At the rev-vdW-DF2 level, Ti2Rh2Co3Ni (space group Fmmm) (+2.4% strain along [001], no Poisson relaxation) shows a D(E) averaged from about 0.2 eV below to about 0.2 eV above EF of 1.198 states/eV per atom.
At the DFT (r2SCAN) level, Ba2LiAuAs2 (space group P-6m2) (+2% biaxial strain in the (10-10) plane) shows a minimum optical phonon frequency ω_min at the Γ point (imaginary modes negative) of 57.78 cm⁻¹.
According to DFT (PBEsol), Sc2MoN4 (space group Fddd) has a theoretical bandgap of 0.4 eV.
According to hybrid DFT (HSE06), RbCdIrI2Br2Cl2 (space group P1) has a theoretical bandgap of 3.1 eV.
At the DFT (PBEsol) level, LaZn4Ag2 (space group I4/mmm) shows a minimum optical phonon frequency ω_min at the Γ point (imaginary modes negative) of 53.85 cm⁻¹, an e-ph resistivity at room temperature (I ∥ ab) of 21.77 μΩ cm, a phonon-limited resistivity along the c axis at room temperature of 14.78 μΩ cm, a λep of 0.384 and an electronic mean free path at room temperature of 8.972 nm.
According to TM, MgIn3 (space group Fmmm) has a D(E) averaged from about 0.4 eV below to about 0.4 eV above EF of 0.410 states/eV per atom.
At the DFT (PBEsol) level, CsCaP (space group P4/nmm) (at 2 GPa) shows a minimum optical phonon frequency ω_min at the Γ point (imaginary modes negative) of 55.22 cm⁻¹, an average ε∞ of 6.206, a static refractive index n(0) averaged over directions of 2.491 and a double refraction (ne − no) of 0.051.
At the vdW-DF-cx level, Mo3Cu2Al (space group P4/mmm) shows a D(E) averaged from about 0.2 eV below to about 0.2 eV above EF of 0.575 states/eV per atom.
At the DFT (r2SCAN) level, In3AlGa3SbAs6 (space group Cm) shows an E_f of -0.4 eV/atom.
At the hybrid DFT (HSE06) level, Th2NSbO (space group P3m1) (on the lattice of Th2NAsO) shows a theoretical min. direct gap of 0.879 eV.
According to DFT (PBEsol), RbInO2 (space group R-3m) (remark: doubtful) has a hole conductivity effective mass (directional harmonic mean) of 1.313 m_e.
At the PET-OMat-S (machine-learned potential) level, hcp metallic silver (-2% equibiaxial strain in (11-20)) (remark: without LO-TO splitting) shows a highest Γ-point phonon frequency of 170 cm⁻¹.